Simulation summary

compound & symmetry & system & method & remark & result \\
\hline
orthorhombic lead(II) zirconate & - & substitutional Er on the Pb site, on the 4h site with 8 O neighbours at a mean 2.73 Å & r2SCAN with HSE06 band edges & such peaks were too low in GaN; this method missed its lab check on levels & PL peak position for radiative hole capture by the -1 charge state 2.43 eV \\
Al$_7$BN$_8$ & Cm, No. 8 & Ce$_{\mathrm{Al}}$ defect, ordered-alloy cell, site 4b, N coordination number 4, mean interatomic distance to these N atoms 1.90 Å & r2SCAN with HSE06 band edges & such peaks were too low in GaN; not checked against measurements & PL peak position for radiative hole capture by the 0 charge state 2.19 eV \\